Computed values

1. Ca2YAu3 (Cmmm), neutral Y-on-Ca antisite, 24-atom cell: r²SCAN density of states within about 0.4 eV of the Fermi level 0.569 states/eV per atom
2. Cr2AgScO8 (I-4m2), W substituting for Cr (WCr) (site 2 of 2), 1 in every 6 substituted: M06-2X theoretical widest gap near the Fermi level 4.418 eV, theoretical gap between filled and empty levels 4.418 eV
3. TaMoFe4, (10-10) film, about 8 Å thick, with Co for the outermost Fe: GGA-PBEsol net moment 0.51 μB per atom
4. RuAsP (P2/m), neutral As vacancy (VAs), vs. pure elements, 24 atoms/cell: HSE (remark: doubtful: it includes the strain energy of another functional's geometry) defect formation energy 3.79 eV
5. V2Ti, thin (110)-oriented layer, around 9 angstroms thick, outermost titanium swapped out for scandium: HSE density of states within about 0.2 eV of the Fermi level 1.030 states/eV per atom
6. ZnGa4GeN6 (Cm): r²SCAN theoretical widest gap near the Fermi level 1.764 eV, theoretical gap between filled and empty levels 1.764 eV
7. ZrLu2O5, thin (001)-oriented layer, slab thickness of about 11 Å, indexed in the ordered cell, Lu atoms nearest the surface replaced with Sc: HSE theoretical band gap 4.97 eV
8. HfMg14Ca (P-6m2): GGA-PBEsol density of states within about 0.4 eV of the Fermi level 0.567 states/eV per atom
9. Sc4CNSe2 (P2/m): r²SCAN volume 15.9 Å³ per atom
10. HfTi2Ge2 (P4/mbm): r²SCAN lattice constant a 6.987 Å, lattice constant c 3.459 Å, density 8.250 g/cm³, mean distance to the nearest neighbour 2.632 Å, shortest distance between two atoms 2.577 Å
11. RhFe5(1 0 0) surface (C2/m), 17.2 Å slab: r2SCAN+rVV10 (remark: doubtful: it includes the strain energy of another functional's geometry) surface energy 2.82 J/m²
12. Mo2W5Ta (Pbam), neutral Ta vacancy (VTa), vs. pure elements, 32 atoms/cell: r²SCAN (remark: doubtful) defect formation energy 4.76 eV
13. Zn3AgTi12 (P4/mmm): HSE density of states within about 0.4 eV of the Fermi level 0.890 states/eV per atom
14. Ga3InAs2Sb2 (Cm), Sn substituting for As (SnAs) (next to 3 Ga and 1 In), doped with 25% tin: r²SCAN theoretical gap between filled and empty levels 0.000 eV
15. B5N2PAs2 (Cm): HSE theoretical widest gap near the Fermi level 1.397 eV, theoretical gap between filled and empty levels 1.397 eV
16. AuInSb (F-43m), Si substituting for Sb, 1 in 8: optPBE-vdW (remark: doubtful) density of states within about 0.4 eV of the Fermi level 0.532 states/eV per atom
17. PtRhScY(1 1 0) surface (P4mm), 7.0 Å slab: r²SCAN mean distance to the nearest neighbour 2.754 Å, distance between the film's outermost nuclei 5.043 Å, shortest distance between two atoms 2.613 Å
18. NiRh2MgN (P4/mmm), Mn substituting for Ni (MnNi), 1 in every 6 substituted: vdW-DF2 (remark: doubtful: it includes the strain energy of another functional's geometry) substitution energy -0.52 eV
19. PtMnGe(11-20) surface (P-6m2), 10.6 Å slab: MS-B86bl theoretical band gap 0.00 eV
20. Ir3PtB8 (Fmm2): r²SCAN density 12.24 g/cm³, mean distance to the nearest neighbour 1.915 Å, lattice constant a 6.295 Å, lattice constant b 9.168 Å, lattice constant c 8.067 Å, mean distance from Ir to its 8 nearest neighbours 2.208 Å
21. CsRbCuAuCl6 (I-4m2): HSE median energy of the optical transitions 3.615 eV, energy of mixing from Cs2CuAuCl6 and Rb2CuAuCl6 in the I4/mmm structure 1.141 meV/atom
22. HBiSe2O6 (Cmc2_1), neutral antisite Bi on the Se sublattice (BiSe) (site 2 of 2), cell size N_atoms = 60: LC-ωPBE theoretical gap between filled and empty levels 5.741 eV, net spin moment of the cell 1 μB, largest spin moment on one atom 0.202 μB
23. Ga2Sc4Ge3O15 (Cc): r2SCANh (remark: doubtful: it includes the strain energy of another functional's geometry) energy of mixing from Sc2GeO5 and Ga2GeO5 in the C2/c structure 15.68 meV/atom
24. BiGdS3 (Cm): GGA-PBEsol mean distance from S to its 3 nearest neighbours 2.682 Å
25. Zr8Pd5Pt3Sn2Ge2Si4 (Cm): GGA-PBEsol volume 19.2 Å³ per atom
26. TiRhAs (F-43m), (110) surface, 8.2 Å film: SCAN+rVV10 electron affinity 4.11 eV
27. AuMgBaSiGe (C222_1): DFT-LDA (remark: doubtful: it includes the strain energy of another functional's geometry) energy of formation -0.56 eV per atom
28. RhHfAs, thin (10-10)-oriented layer, slab thickness of about 11 Å, indexed in the ordered cell, Hf atoms nearest the surface replaced with Ti: GGA-PBEsol work function 3.79 eV
29. GeGaSbSe (P3m1), isolated sheet, layer count 2: optB86b-vdW (remark: doubtful) electron affinity 4.85 eV
30. Sn4ZnCo2(10-11) surface (R-3m), 10.8 Å slab: GGA-PBEsol surface energy 1.02 J/m²
31. SnInAg8Au2 (P-1): BLYP density of states within about 0.4 eV of the Fermi level 0.280 states/eV per atom
32. Ni9La2Si (Cmmm), Y substituting for La (YLa), 1 in every 6 substituted: r²SCAN substitution energy -0.42 eV